Simulation summary

gaseous PtMe2⁻, doublet, anion of: dimethylplatinum
functional: ωB97X-D3(BJ)
zero-point energy E_ZP: 1.865 eV

gaseous Nb(NtBu)(OH)3, name: (tert-butylimido)trihydroxoniobium
functional: ωB97X-D3(BJ)
zero-point energy E_ZP: 4.540 eV

gaseous SnCl2(OH), name: dichloro(hydroxo)tin
functional: ωB97X-D3(BJ)
zero-point energy E_ZP: 0.415 eV
lowest harmonic vibrational frequency: 98 cm-1
highest ν_harm: 3864 cm-1

gaseous Sc(NH2)⁺, doublet, cation of: amidoscandium
functional: ωB97X-D3(BJ)
zero-point energy E_ZP: 0.644 eV

gaseous AlH2(OSiMe3)⁺, doublet, cation of: dihydrido(trimethylsiloxo)aluminium
functional: ωB97X-D3(BJ)
zero-point energy E_ZP: 3.459 eV

gaseous Mo(CO)2(PMe3)⁺, doublet, cation of: dicarbonyl(trimethylphosphine)molybdenum
functional: ωB97X-D3(BJ)
zero-point energy E_ZP: 3.597 eV

gaseous TaCl(OEt)⁻, triplet, anion of: chloro(ethoxo)tantalum
functional: ωB97X-D3(BJ)
remark: a ground state's spin is unsure
zero-point energy E_ZP: 1.927 eV

gaseous SbHF, name: fluorohydridoantimony
functional: ωB97X-D3(BJ)
zero-point energy E_ZP: 0.203 eV

gaseous C4F10⁺, doublet, cation of: decafluorobutane
functional: ωB97X-D3(BJ)
zero-point energy E_ZP: 1.448 eV

gaseous Zr(SiMe3)Cl3, name: trichloro(trimethylsilyl)zirconium
functional: ωB97X-D3(BJ)
zero-point energy E_ZP: 3.143 eV

gaseous Mo(NH2)4⁻, doublet, anion of: tetraamidomolybdenum
functional: ωB97X-D3(BJ)
remark: a ground state's spin is unsure
zero-point energy E_ZP: 2.686 eV

gaseous HfFCl2⁻, singlet, anion of: dichlorofluorohafnium
functional: ωB97X-D3(BJ)
zero-point energy E_ZP: 0.091 eV

gaseous GeMe3(OCH2CF3), name: trimethyl(2,2,2-trifluoroethoxy)germane
functional: ωB97X-D3(BJ)
zero-point energy E_ZP: 4.322 eV

gaseous Mg(OH)(OtBu)⁻, doublet, anion of: (tert-butoxo)(hydroxo)magnesium
functional: ωB97X-D3(BJ)
zero-point energy E_ZP: 3.737 eV

gaseous Pt(CO)3(NH3)⁺, doublet, cation of: amminetricarbonylplatinum
functional: ωB97X-D3(BJ)
zero-point energy E_ZP: 1.701 eV

gaseous Ta(OMe)5, name: pentamethoxotantalum
functional: ωB97X-D3(BJ)
zero-point energy E_ZP: 5.728 eV